[r2SCAN on r2SCAN+rVV10 geometries] Ru(0001)-(2×2) with 0.25 ML of O in hcp sites, surface Ru atom (bonded to 9 Ru, and to C of the adsorbate; 1.1 Å below the adsorbate-free surface's top heavy atom) beside intact adsorbed CpH, surface coverage 0.99 nm⁻² (remark: a bond of the surface opens): ground-state q_Bader(Ru) = 0.11 e, Bader charge of Ru with the core hole (hole charge included) = -0.20 e